Simulation summary

At the revPBE level, hexagonal Co2Ge [P63/mmc] shows an electronic DOS in a window of about ±0.2 eV centered on the Fermi energy of 1.139 states/eV per atom. According to DFT (PBE), BiTaC2 [P3m1] has an electronic DOS in a window of about ±0.2 eV centered on the Fermi energy of 0.348 states/eV per atom. At the RPBE level, trigonal GaAlNAs [P3m1] (+1.6% (0001) biaxial strain) shows an electronic DOS in a window of about ±0.2 eV centered on the Fermi energy of 0.094 states/eV per atom. At the WC level, NiSe [F-43m] shows an electronic DOS in a window of about ±0.2 eV centered on the Fermi energy of 0.970 states/eV per atom and a Fermi-surface average of v<sub>F</sub> of 5.463 10⁵ m/s. At the LDA (VWN) level, rhombohedral Co<sub>2</sub>PtNi<sub>2</sub> [R3m] shows an electronic DOS in a window of about ±0.2 eV centered on the Fermi energy of 1.208 states/eV per atom, a spin polarization near E<sub>F</sub> of -71.76 % and a maximum site-projected spin moment of 1.746 Bohr magnetons. According to r2SCAN meta-GGA, PdRuSi [P-62m] (+2% biaxial strain in the (0001) plane) has an electronic DOS in a window of about ±0.2 eV centered on the Fermi energy of 0.557 states/eV per atom, a spin polarization near E<sub>F</sub> of -8.57 % and a maximum site-projected spin moment of 0.446 Bohr magnetons. At the DFT-LDA level, monoclinic Si<sub>4</sub>GeSn<sub>3</sub> [Cm] shows an electronic DOS in a window of about ±0.2 eV centered on the Fermi energy of 0.040 states/eV per atom. According to SCAN, NbMoC2 [Pmm2] has an electronic DOS in a window of about ±0.2 eV centered on the Fermi energy of 0.620 states/eV per atom and a Fermi-surface average of v<sub>F</sub> of 3.674 10⁵ m/s. According to r²SCAN+rVV10, trigonal Pt<sub>3</sub>SSe<sub>5</sub> [P3m1] has an electronic DOS in a window of about ±0.2 eV centered on the Fermi energy of 0.172 states/eV per atom. At the r2SCAN meta-GGA level, a 2D sheet of NbZrS<sub>2</sub>Te<sub>2</sub> (-2.4% in-plane biaxial strain) shows an electronic DOS in a window of about ±0.2 eV centered on the Fermi energy of 0.562 states/eV per atom, an E<sub>strained</sub> − E<sub>unstrained</sub> of 11.95 meV atom⁻¹ and a mean normal membrane stress (tension positive) of -2.023 N/m. At the DFT-LDA level, tetragonal CdPbS<sub>2</sub> [P4/mmm] (pressurized to 6 GPa) shows an electronic DOS in a window of about ±0.2 eV centered on the Fermi energy of 0.139 states/eV per atom. According to BLYP, monoclinic TaMo<sub>5</sub> [P2/m] has an electronic DOS in a window of about ±0.2 eV centered on the Fermi energy of 0.547 states/eV per atom.